{"formula": "the reaction SiBrI* → SiI* + Br* on Si-terminated ZrSi2(021) (axes c < a < b)", "xc": "harmonic transition-state theory on r2SCAN+rVV10//rev-vdW-DF2", "remark": "the same calculation in rev-vdW-DF2 missed its lab check on barriers", "log10 of the forward rate constant in s⁻¹ at 200 °C": 9.5, "log10 of the forward rate constant in s⁻¹ at 300 °C": 10.0, "log10 of the forward rate constant in s⁻¹ at 400 °C": 10.3, "log10 of the site-normalized backward rate constant in s⁻¹ at unit coverages, 300 °C": 1.2}
{"formula": "reaction Ru(cymene)(chd)* → Ru(cymene)* + chd* on Ru(10-15) precovered with 0.6 cymene per nm²", "case": "1.69 nm² cell, chd: 1,3-cyclohexadiene, cymene: p-cymene", "xc": "harmonic transition-state theory on r2SCAN+rVV10//rev-vdW-DF2", "remark": "the same calculation in rev-vdW-DF2 missed its lab check on clean surfaces' barriers; an adsorbate's ring lies on the surface, and has nearly left its metal; it may split as it lands; the barrier may be far too high, as the path may not begin at the reactant's lowest pose; the layer rearranges into a higher form than its reference, and a lower one may exist; close to its periodic image, so may depend on the cell's size; the search may have missed a lower arrangement of the layer; may be too fast, as any rise to the separated fragments isn't counted", "log10 of the forward rate constant in s⁻¹ at 200 °C": 2.4, "log10 of the forward rate constant in s⁻¹ at 300 °C": 4.3, "log10 of the forward rate constant in s⁻¹ at 400 °C": 5.7}
{"formula": "surface reaction RuCl₄(ads) + AlH₃(ads) → AlH₃Cl(ads) + RuCl₃(ads) on Al/Ru-terminated RuAl(110)", "xc": "harmonic transition-state theory on r2SCAN+rVV10//rev-vdW-DF2", "remark": "the same calculation in rev-vdW-DF2 missed its lab check on barriers; only an estimate, as no saddle converged; the slab's lower magnetic state isn't used; further bonds break past the saddle", "log10 of the forward rate constant in s⁻¹ at 200 °C, per site at unit coverages": 1.3, "log10 of the forward rate constant in s⁻¹ at 300 °C, per site at unit coverages": 3.3, "log10 of the forward rate constant in s⁻¹ at 400 °C, per site at unit coverages": 4.8, "log10 of the site-normalized backward rate constant in s⁻¹ at unit coverages, 300 °C": 7.8}
{"formula": "the reaction PF2O* → PF2* + O* on Rh(100)", "xc": "harmonic transition-state theory on rev-vdW-DF2", "remark": "this method missed its lab check on barriers", "log10 of the forward rate constant in s⁻¹ at 200 °C": 0.1, "log10 of the forward rate constant in s⁻¹ at 300 °C": 2.4, "log10 of the forward rate constant in s⁻¹ at 400 °C": 4.0, "log10 of the site-normalized backward rate constant in s⁻¹ at unit coverages, 300 °C": 4.2}
{"formula": "reaction Si(CH3)(N(C(CH3)(NCH3))(CH3))* → Me-amd* + SiCH3* on Co(0001)", "case": "Me-amd: N,N'-dimethylacetamidinate", "xc": "harmonic transition-state theory on r2SCAN+rVV10//rev-vdW-DF2", "remark": "the same calculation in rev-vdW-DF2 missed its lab check on barriers", "log10 of the forward rate constant in s⁻¹ at 200 °C": 10.2, "log10 of the forward rate constant in s⁻¹ at 300 °C": 10.7, "log10 of the forward rate constant in s⁻¹ at 400 °C": 11.0, "log10 of the site-normalized backward rate constant in s⁻¹ at unit coverages, 300 °C": 8.7}
{"formula": "the reaction Hf(NH3)Br* → Hf(NH3)* + Br* on Hf/N-terminated HfN(100)", "xc": "harmonic transition-state theory on RPBE//rev-vdW-DF2", "log10 of the forward rate constant in s⁻¹ at 200 °C": 6.7, "log10 of the forward rate constant in s⁻¹ at 300 °C": 7.6, "log10 of the forward rate constant in s⁻¹ at 400 °C": 8.3}
{"formula": "NbBr₅* + H* → NbBr₄* + HBr* on Si-terminated NbSi₂(10-12) with a H precoverage of 9.8 per nm²", "case": "1.53 nm² cell", "xc": "harmonic transition-state theory on RPBE//rev-vdW-DF2", "remark": "the surface itself rearranges; the layer rearranges into a higher form than its reference, and a lower one may exist; it may split as it lands; the barrier may be too high, as the path starts above the reactants' lowest state; the saddle has no imaginary mode on a rigid slab; may be too fast, as any rise to the separated fragments isn't counted", "log10 of the forward rate constant in s⁻¹ at 200 °C, per site at unit coverages": -2.6, "log10 of the forward rate constant in s⁻¹ at 300 °C, per site at unit coverages": 0.4, "log10 of the forward rate constant in s⁻¹ at 400 °C, per site at unit coverages": 2.5}
{"formula": "the reaction AlH(CH3)* → Al(CH3)* + H* on Al-terminated Ni2Al3(10-11)", "xc": "harmonic transition-state theory on RPBE//rev-vdW-DF2", "log10 of the forward rate constant in s⁻¹ at 200 °C": 10.4, "log10 of the forward rate constant in s⁻¹ at 300 °C": 10.9, "log10 of the forward rate constant in s⁻¹ at 400 °C": 11.2, "log10 of the site-normalized backward rate constant in s⁻¹ at unit coverages, 300 °C": 9.7}
{"formula": "surface decomposition of CH₃C(CH₂)NH₂* to CH₂C(CH₂)NH₂* + H* on the Al termination of NiAl(100)", "xc": "harmonic transition-state theory on optB88-vdW//rev-vdW-DF2", "remark": "the same calculation in rev-vdW-DF2 missed its lab check on barriers; a much lower path may exist", "log10 of the forward rate constant in s⁻¹ at 200 °C": 0.3, "log10 of the forward rate constant in s⁻¹ at 300 °C": 2.6, "log10 of the forward rate constant in s⁻¹ at 400 °C": 4.2, "log10 of the site-normalized backward rate constant in s⁻¹ at unit coverages, 300 °C": 2.4, "log10 of the probability of reaction per surface impingement from the gas at 300 °C": 0.0}
{"formula": "the reaction Co(iPr-amd)2* → Co(iPr-amd)* + iPr-amd* on Si-terminated CoSi2(111) precovered with 6.1 Co per nm²", "case": "1.49 nm² cell, iPr-amd: N,N'-diisopropylacetamidinate", "xc": "harmonic transition-state theory on rev-vdW-DF2", "remark": "this method missed its lab check on clean surfaces' barriers; the program warned about an electronic state; DFT didn't follow the whole path; may be too fast, as any rise to the separated fragments isn't counted", "log10 of the forward rate constant in s⁻¹ at 200 °C": 9.1, "log10 of the forward rate constant in s⁻¹ at 300 °C": 9.9, "log10 of the forward rate constant in s⁻¹ at 400 °C": 10.5}
{"formula": "the reaction CHC* → C2* + H* on Ir(100)", "xc": "harmonic transition-state theory on rev-vdW-DF2", "remark": "this method missed its lab check on barriers", "log10 of the forward rate constant in s⁻¹ at 200 °C": 0.0, "log10 of the forward rate constant in s⁻¹ at 300 °C": 2.3, "log10 of the forward rate constant in s⁻¹ at 400 °C": 3.9, "log10 of the site-normalized backward rate constant in s⁻¹ at unit coverages, 300 °C": 7.7}
{"formula": "elementary step TiCl₄(ads) + SiH₃(ads) → TiCl₃(ads) + SiH₃Cl(ads) on Si/Ti-terminated C54 TiSi₂(131) (a < b < c axis setting)", "xc": "harmonic transition-state theory on r2SCAN+rVV10//rev-vdW-DF2", "remark": "the same calculation in rev-vdW-DF2 missed its lab check on barriers; the saddle has no imaginary mode on a rigid slab; the barrier may be too low, as DFT didn't follow the whole path", "log10 of the forward rate constant in s⁻¹ at 200 °C, per site at unit coverages": -2.4, "log10 of the forward rate constant in s⁻¹ at 300 °C, per site at unit coverages": 0.3, "log10 of the forward rate constant in s⁻¹ at 400 °C, per site at unit coverages": 2.2, "log10 of the site-normalized backward rate constant in s⁻¹ at unit coverages, 300 °C": 1.2}
{"formula": "the reaction PH2* → PH* + H* on Mo/Si-terminated tetragonal MoSi2(110)", "xc": "harmonic transition-state theory on r2SCAN+rVV10//rev-vdW-DF2", "remark": "the same calculation in rev-vdW-DF2 missed its lab check on barriers; the saddle is mainly another motion than the bond's breaking", "log10 of the forward rate constant in s⁻¹ at 200 °C": 7.2, "log10 of the forward rate constant in s⁻¹ at 300 °C": 8.3, "log10 of the forward rate constant in s⁻¹ at 400 °C": 9.1, "log10 of the site-normalized backward rate constant in s⁻¹ at unit coverages, 300 °C": 3.6}
{"formula": "elementary step Al(CH₃)₂Cl* → Al(CH₃)₂* + Cl* on the Al/Cu-terminated θ-CuAl₂(101) surface", "xc": "harmonic transition-state theory on optB88-vdW//rev-vdW-DF2", "remark": "the same calculation in rev-vdW-DF2 missed its lab check on barriers", "log10 of the forward rate constant in s⁻¹ at 200 °C": 12.6, "log10 of the forward rate constant in s⁻¹ at 300 °C": 12.8, "log10 of the forward rate constant in s⁻¹ at 400 °C": 12.9, "log10 of the site-normalized backward rate constant in s⁻¹ at unit coverages, 300 °C": 13.0, "log10 of the probability of reaction per surface impingement from the gas at 300 °C": 0.0}
{"formula": "the reaction Ni(CH2CHCH2)(Cp)* → Ni(CH2CHCH2)* + (Cp)* on Ni-terminated δ-Ni2Si(100) (axes b < a < c) precovered with 3.8 Cl per nm²", "case": "1.05 nm² cell", "xc": "harmonic transition-state theory on rev-vdW-DF2", "remark": "this method missed its lab check on clean surfaces' barriers; the layer rearranges into a higher form than its reference, and a lower one may exist; close to its periodic image, so may depend on the cell's size; DFT didn't follow the whole path; may be too fast, as any rise to the separated fragments isn't counted", "log10 of the forward rate constant in s⁻¹ at 200 °C": 8.0, "log10 of the forward rate constant in s⁻¹ at 300 °C": 8.9, "log10 of the forward rate constant in s⁻¹ at 400 °C": 9.6, "log10 of the probability of reaction per impinging gas molecule at 300 °C, provided the layer does not block it": 0.0}
{"formula": "reaction HCl* → Cl* + H* on Si-terminated PtSi(011) (axes b < a < c) precovered with 10.1 Si per nm²", "case": "1.58 nm² cell", "xc": "harmonic transition-state theory on optB88-vdW//rev-vdW-DF2", "remark": "the same calculation in rev-vdW-DF2 missed its lab check on clean surfaces' barriers", "log10 of the forward rate constant in s⁻¹ at 200 °C": 12.1, "log10 of the forward rate constant in s⁻¹ at 300 °C": 12.1, "log10 of the forward rate constant in s⁻¹ at 400 °C": 12.1, "log10 of the site-normalized backward rate constant in s⁻¹ at unit coverages, 300 °C": -1.1, "log10 of the probability of reaction per surface impingement from the gas at 300 °C": -0.1}
{"formula": "the reaction SiBr2(CH3)2* → SiBr2CH3* + CH3* on W(110)", "xc": "harmonic transition-state theory on r2SCAN+rVV10//rev-vdW-DF2", "remark": "the same calculation in rev-vdW-DF2 missed its lab check on barriers; the path may rise further; only an estimate, as no saddle converged; further bonds break past the saddle", "log10 of the forward rate constant in s⁻¹ at 200 °C": 8.0, "log10 of the forward rate constant in s⁻¹ at 300 °C": 8.8, "log10 of the forward rate constant in s⁻¹ at 400 °C": 9.3, "log10 of the site-normalized backward rate constant in s⁻¹ at unit coverages, 300 °C": -7.2, "log10 of the probability of reaction per surface impingement from the gas at 300 °C": 0.0}
{"formula": "conversion of Ta(NH)I₄* to Ta(HI)NI₃* on N-terminated ε-TaN(10-11)", "xc": "harmonic transition-state theory on optB88-vdW//rev-vdW-DF2", "remark": "the same calculation in rev-vdW-DF2 missed its lab check on barriers; the path's real top is probably higher; probably too high; only an estimate, as no saddle converged", "log10 of the forward rate constant in s⁻¹ at 200 °C": -1.2, "log10 of the forward rate constant in s⁻¹ at 300 °C": 1.6, "log10 of the forward rate constant in s⁻¹ at 400 °C": 3.6, "log₁₀ of the backward rate constant kb (s⁻¹) at 300 °C": 11.2}
{"formula": "reaction Al(CH₃)₂Cl* → Al(CH₃)₂* + Cl* on Al-terminated Al₃Ta(110) precovered with 8.6 Cl per nm²", "case": "1.4 nm² cell", "xc": "harmonic transition-state theory on rev-vdW-DF2", "remark": "this method missed its lab check on clean surfaces' barriers; the surface itself rearranges; an adsorbed state may be short-lived; the layer has a lower arrangement that the search missed; the layer rearranges into a higher form than its reference, and a lower one may exist; may include a further rebuilding of the surface; may be too fast, as any rise to the separated fragments isn't counted; the reactant is unbound in this method, so this means little", "log10 of the forward rate constant in s⁻¹ at 200 °C": 4.0, "log10 of the forward rate constant in s⁻¹ at 300 °C": 5.9, "log10 of the forward rate constant in s⁻¹ at 400 °C": 7.1}
{"formula": "decomposition of surface-bound MoO₂Br₂ to surface-bound MoO₂Br and Br on Mo(321) with 7.2 coadsorbed CO per nm²", "case": "1.11 nm² cell", "xc": "harmonic transition-state theory on RPBE//rev-vdW-DF2", "remark": "the layer rearranges into a higher form than its reference, and a lower one may exist; it may split as it lands; the saddle has no imaginary mode on a rigid slab; may be too fast, as any rise to the separated fragments isn't counted", "log10 of the forward rate constant in s⁻¹ at 200 °C": 5.0, "log10 of the forward rate constant in s⁻¹ at 300 °C": 6.3, "log10 of the forward rate constant in s⁻¹ at 400 °C": 7.2}
{"formula": "the reaction CH3CH2CH* → CH3CH2C* + H* on Al/Cu-terminated η2-CuAl(001) (axes b < c < a)", "xc": "harmonic transition-state theory on r2SCAN+rVV10//rev-vdW-DF2", "remark": "the same calculation in rev-vdW-DF2 missed its lab check on barriers", "log10 of the forward rate constant in s⁻¹ at 200 °C": -1.3, "log10 of the forward rate constant in s⁻¹ at 300 °C": 1.2, "log10 of the forward rate constant in s⁻¹ at 400 °C": 3.1, "log10 of the site-normalized backward rate constant in s⁻¹ at unit coverages, 300 °C": 4.0}
{"formula": "surface reaction SiH₃CH₃(a) → CH₃(a) + SiH₃(a) on Si-terminated Mo₃Si(110) with I preadsorbed at 5.9 atoms nm⁻²", "case": "1.35 nm² cell", "xc": "harmonic transition-state theory on RPBE//rev-vdW-DF2", "remark": "the layer rearranges into a higher form than its reference, and a lower one may exist; the reactant is unbound in this method, so this means little", "log10 of the forward rate constant in s⁻¹ at 200 °C": -16.5, "log10 of the forward rate constant in s⁻¹ at 300 °C": -12.0, "log10 of the forward rate constant in s⁻¹ at 400 °C": -8.9}
{"formula": "dissociation of adsorbed CH₃O into HCHO* and H* on Al-terminated ZrAl₃(110) (D0₂₃ structure)", "xc": "harmonic transition-state theory on rev-vdW-DF2", "remark": "this method missed its lab check on barriers", "log10 of the forward rate constant in s⁻¹ at 200 °C": -6.6, "log10 of the forward rate constant in s⁻¹ at 300 °C": -3.3, "log10 of the forward rate constant in s⁻¹ at 400 °C": -0.9, "log10 of the site-normalized backward rate constant in s⁻¹ at unit coverages, 300 °C": 3.2}
{"formula": "reaction SiCl₂N(C(CH₃)(NCH(CH₃)₂))(CH(CH₃)₂)* → iPr-amd* + SiCl₂* on Ni/Si-terminated NiSi(010) (axes b < a < c)", "case": "iPr-amd: N,N'-diisopropylacetamidinate", "xc": "harmonic transition-state theory on r2SCAN+rVV10//rev-vdW-DF2", "remark": "the same calculation in rev-vdW-DF2 missed its lab check on barriers; the surface itself rearranges", "log10 of the forward rate constant in s⁻¹ at 200 °C": 6.1, "log10 of the forward rate constant in s⁻¹ at 300 °C": 7.3, "log10 of the forward rate constant in s⁻¹ at 400 °C": 8.2, "log10 of the site-normalized backward rate constant in s⁻¹ at unit coverages, 300 °C": -1.8}